Simulation summary

Ti2Ge [P6_3/mmc, #194] was studied in DFT-r2SCAN, where its volume per atom equals 15.6 A^3/atom.

Within r2SCANh, Ge2MoN4 [P63/mmc] is found to have a volume per atom of 11.4 A^3/atom.

Ba3CdRu2O9 [P63/mmc] was studied in DFT-r2SCAN, where its volume per atom equals 14.6 A^3/atom.

Within DFT-r2SCAN, BaZnS2 [Pnma] is found to have a volume per atom of 24.9 A^3/atom.

Within DFT-r2SCAN, K2CaSiO4 [Pca2_1, #29] is found to have a volume per atom of 16.2 A^3/atom.

Within HSEsol, NaMgZnBeScSe5 [Pm, #6] is found to have a volume per atom of 20.9 A^3/atom.

Within DFT-r2SCAN, KB4CN3 [Cmcm, #63] is found to have a volume per atom of 13.5 A^3/atom.

Hf4Zr12C15 [Im-3m, #229] was studied in DFT-r2SCAN, where its volume per atom equals 13.3 A^3/atom.

Ac2MoO6 [I41/acd] was studied in DFT-r2SCAN, where its volume per atom equals 16.4 A^3/atom.

BaY2Pd3 [Cmcm, #63] was studied in DFT-r2SCAN, where its volume per atom equals 24.8 A^3/atom.

Within DFT-r2SCAN, trigonal HfMo2O8 [P-31c, #163] is found to have a volume per atom of 16.1 A^3/atom.

K2Mo3Te4 [Pm-3m, #221] was studied in DFT-r2SCAN, where its volume per atom equals 32.2 A^3/atom.

ReMnCo2 [Cmcm, #63] was studied in DFT-r2SCAN, where its volume per atom equals 12.5 A^3/atom.

Within r2SCAN+rVV10, Pb4CdSe5 [R-3m] is found to have a volume per atom of 27.6 A^3/atom.

KTl3(SeO3)2 [C2/m, #12] was studied in DFT-HSE06, where its volume per atom equals 20.8 A^3/atom.

Within r2SCAN+rVV10, SnGe4Si [P4_2/n, #86] is found to have a volume per atom of 24.5 A^3/atom.